Simulation summary

crystal & space group & functional & result \\
\hline
PrPt$_3$B & P4mm & r2SCAN & interband ε2 (0.5 eV) 8.2; interband ε2 (0.75 eV) 18; interband ε2 (1 eV) 36; interband ε2 (1.25 eV) 39; interband ε2 (1.5 eV) 36; interband ε2 (2 eV) 35 \\
TaCo2Zn & Fm-3m & r2SCAN & interband ε2 (0.5 eV) 18; interband ε2 (0.75 eV) 16; interband ε2 (1 eV) 15; interband ε2 (1.25 eV) 18; interband ε2 (1.5 eV) 19; interband ε2 (2 eV) 22 \\
Mo$_4$Al$_3$ & I4/mmm & r2SCAN & interband ε2 (0.5 eV) 25; interband ε2 (0.75 eV) 26; interband ε2 (1 eV) 29; interband ε2 (1.25 eV) 28; interband ε2 (1.5 eV) 21; interband ε2 (2 eV) 23 \\
Ti$_2$InN & P6$_3$/mmc & r2SCAN & interband ε2 (3 eV) 12; interband ε2 (5 eV) 11 \\
W$_2$IrPt & Pmm2 & r2SCAN & interband ε2 (3 eV) 28; interband ε2 (5 eV) 17 \\
Ti$_3$TaC$_2$As$_2$ & P3m1 & r2SCAN & interband ε2 (3 eV) 14; interband ε2 (5 eV) 11 \\
Sc5Pb3 & P63/mcm & r2SCAN & interband ε2 (3 eV) 9.2; interband ε2 (5 eV) 13 \\
Sc4IrZn3 & P4/mmm & r2SCAN & interband ε2 (0.5 eV) 19; interband ε2 (0.75 eV) 12; interband ε2 (1 eV) 13; interband ε2 (1.25 eV) 14; interband ε2 (1.5 eV) 19; interband ε2 (2 eV) 15 \\
Ni$_5$AlSi$_2$ & Pbam & r2SCAN & interband ε2 (0.5 eV) 105; interband ε2 (0.75 eV) 36; interband ε2 (1 eV) 26; interband ε2 (1.25 eV) 22; interband ε2 (1.5 eV) 24; interband ε2 (2 eV) 17 \\
BaSrMgNbO$_6$ & F$\bar{4}$3m & r2SCAN & interband ε2 (0.5 eV) 7.7; interband ε2 (0.75 eV) 3.5; interband ε2 (1 eV) 1.1; interband ε2 (1.25 eV) 0.63; interband ε2 (1.5 eV) 0.42; interband ε2 (2 eV) 0.08 \\
LaRh$_3$P & I4mm & r2SCAN & interband ε2 (3 eV) 16; interband ε2 (5 eV) 6.6 \\
Pd$_8$AuIn$_2$ & C2/m & r2SCAN & interband ε2 (0.5 eV) 63; interband ε2 (0.75 eV) 59; interband ε2 (1 eV) 36; interband ε2 (1.25 eV) 28; interband ε2 (1.5 eV) 24; interband ε2 (2 eV) 17 \\
LiSr$_2$AlSi$_2$ & Ibam & r2SCAN & interband ε2 (0.5 eV) 4.6; interband ε2 (0.75 eV) 5.5; interband ε2 (1 eV) 5.1; interband ε2 (1.25 eV) 5.6; interband ε2 (1.5 eV) 7.3; interband ε2 (2 eV) 14 \\
MoRu$_3$ & Pmmn & r2SCAN & interband ε2 (0.5 eV) 110; interband ε2 (0.75 eV) 64; interband ε2 (1 eV) 54; interband ε2 (1.25 eV) 48; interband ε2 (1.5 eV) 46; interband ε2 (2 eV) 40 \\
Sc$_3$Bi$_2$Te & C2/m & r2SCAN+rVV10 & interband ε2 (0.5 eV) 4.4; interband ε2 (0.75 eV) 7.1; interband ε2 (1 eV) 8.5; interband ε2 (1.25 eV) 9.5; interband ε2 (1.5 eV) 10; interband ε2 (2 eV) 12 \\
ScTiB3 & Cmcm & r2SCAN & interband ε2 (0.5 eV) 34; interband ε2 (0.75 eV) 24; interband ε2 (1 eV) 15; interband ε2 (1.25 eV) 12; interband ε2 (1.5 eV) 11; interband ε2 (2 eV) 15 \\